## CsRbAu2 (Amm2, #38)
GGA-PBEsol results
energy of formation: -0.20 eV per atom

## In4Se3S, Ga substituting for In (site 1 of 4) in a sheet, 25% Ga
HSEsol+SOC results
ionization potential: 6.48 eV

## SrAgBi (F-43m), (110) surface, 7.5 Å film
r²SCAN results
ionization potential: 3.92 eV

## TiVN (P3m1, #156), (11-20) slab, 7.2 Å thin film
PET-OMat-S (machine-learned potential) results
surface energy: 2.70 J/m²

## Ag2Te2S (P-1, #2), Se_Te (next to 3 Ag and 1 Te), substitution level 1/12
DFT-LDA results
density of states within about 0.4 eV of the Fermi level: 0.393 states/eV per atom

## chalcopyrite lithium aluminum telluride, Co_Al, substitution level 1/10
GGA-PBEsol results
substitution energy: 2.60 eV

## potassium tantalate (C2/c, #15), (1 1 0) slab, 7.8 Å thin film
HSE results
mean distance to the nearest neighbour: 2.021 Å
distance between the film's outermost nuclei: 7.184 Å
shortest distance between two atoms: 1.771 Å

## TiNb15 (Pm-3m, #221), Va_Nb⁰ (site 3 of 4), in the titanium-rich limit, using a cell of 32 atoms
GGA-PBEsol results
defect formation energy: 2.55 eV

## Ga3AlN2P2 (R3m, #160)
GGA-PBEsol results
energy of formation: -0.31 eV per atom

## GaTaO4 (I41md), (100) surface, 9.8 Å film
GGA-PBEsol results
electron affinity: 5.61 eV

## Mn4GaAl5 (C2/m, #12), (1 0 0) slab, 5.9 Å thin film
HSE results
density of states within about 0.2 eV of the Fermi level: 0.311 states/eV per atom
spin polarisation near the Fermi level: -6.83 %
largest spin moment on one atom: 4.311 μB

## Hf4Ir3Cu (Pmm2), neutral Ir vacancy (site 1 of 3), 32-atom cell
optB88-vdW results
density of states within about 0.4 eV of the Fermi level: 0.663 states/eV per atom

## Ti5RhSb2 (I4/mcm), (101) surface, 11.5 Å film
r2SCAN+SOC results
density of states within about 0.2 eV of the Fermi level: 1.107 states/eV per atom

## RuNiCu2 (R3m, #160), (11-20) slab, 3.9 Å thin film
HSE03 results
remark: doubtful: the cells may be in different spin or electronic states, so their differences needn't come from the stated change
density of states within about 0.2 eV of the Fermi level: 0.310 states/eV per atom

## Hf2ZrSiC4 (P3m1)
HSE results
lattice constant a: 3.507 Å
lattice constant c: 10.95 Å
density: 7.464 g/cm³
mean distance to the nearest neighbour: 2.052 Å
shortest distance between two atoms: 1.824 Å

## PbSn3Te4 (Cmmm, #65)
PBEsol0 results
computed band gap: 0.57 eV

## K2VFCl4 (P4/mmm, #123), Co_V, substitution level 1/4
r²SCAN results
substitution energy: 3.17 eV

## Nb2Sn3S7Se3 (Cm, #8), ultrathin sheet, 2 monolayers
HISS results
computed smallest direct gap: 0.530 eV

## Li2SrAg2P2 (R-3m, #166)
rev-vdW-DF2 results
density of states within about 0.2 eV of the Fermi level: 0.097 states/eV per atom

## SiGe (Fmmm, #69), (1 0 0) slab, hydrogen-terminated film, 13.7 Å thick
GGA-PBEsol results
electron affinity: 3.89 eV

## Cs3Y3Zn3BiSe8 (Cmcm, #63), widely separated impurity pair
LDA+U results
remark: doubtful
computed widest gap near the Fermi level: 1.144 eV

## As8Te3 (C2/m), neutral As vacancy (site 3 of 4), 33-atom cell
HSE06+D3(BJ) results
density of states within about 0.4 eV of the Fermi level: 0.270 states/eV per atom

## Hf3TiIr12 (P4/mmm, #123), Va_Hf⁰ (site 1 of 2), pure-element reservoirs, 32-atom supercell
GGA-PBEsol results
defect formation energy: 6.32 eV

## Zr6FeAl2 (P-62m, #189), Va_Al⁰, pure-element reservoirs, 27-atom supercell
MS-B86bl results
defect formation energy: 2.64 eV